In the lab, BaO (Fm-3m) at ambient pressure shows a static permittivity of 34 (298 K).
Q: What does PBEsol give for rock-salt baria (pressurized to 8 GPa)?
A: The low-frequency dielectric constant is 52.

Q: What does OFR2 give for NbNi5 (P-62m)?
A: The formation enthalpy is -0.2 eV/atom.

Q: What does r2SCAN+D3(BJ) give for MgBiSbF8 (Cm, no. 8)?
A: The ω_max(Γ) of the simulation cell is 544.9 cm⁻¹.

Task: estimate the PBEsol result for Rb3Cd2Cl7 (I4/mmm, no. 139).
Answer: atomic volume 29 Å³ per atom

Q: What does GLLB-SC give for Sr2SSe (P4/mmm, no. 123)?
A: The theoretical energy band gap is 4.7 eV.

Q: What does HSE06 give for LaAg2Zn2 (Fmmm, no. 69)?
A: The theoretical energy band gap is 0.0 eV.

Task: estimate the PBEsol result for Pb7Se5Te2 (R-3m, no. 166).
Answer: theoretical minimum vertical band gap 0.294 eV

Task: estimate the r2SCAN result for K4SeTe (R-3m, no. 166).
Answer: atomic volume 42 Å³ per atom

Task: estimate the HSE06 result for Ga2AlB2P5 (Cm).
Answer: theoretical energy band gap 1.1 eV

Q: What does MGGAC give for Sr4Ga6O12Te (I-43m)?
A: The electron effective mass is 0.40 mₑ.

Task: estimate the PBEsol result for BaLaCuO4 (I4mm) (+2% biaxial strain in the (001) plane).
Answer: electronic density of states near the Fermi level (within about 0.2 eV) 0.235 states/eV per atom, strain energy 5.746 meV per atom and average in-plane normal stress (+ tensile, − compressive) 3.422 GPa

Task: estimate the AM05 result for GaAl6As5Bi2 (R3m, no. 160) (remark: doubtful: it includes the strain energy of another functional's geometry).
Answer: formation enthalpy -0.2 eV/atom

Task: estimate the LDA result for Rh3P3I5Br (P31m, no. 157).
Answer: formation enthalpy -0.7 eV/atom

Task: estimate the r2SCAN result for LaHfP2 (R-3m) (on the lattice of SrHfP2).
Answer: mean nearest-neighbour distance 2.768 Å and ⟨d⟩ from the La site to its 6 NNs 2.994 Å

Q: What does HSE06 give for TiVNb2O8 (Immm)?
A: The bulk modulus is 243 GPa.

Task: estimate the PBEsol result for MgCd2SeSTe (Cm, no. 8) (+2% equibiaxial strain in (001)).
Answer: theoretical energy band gap 1.0 eV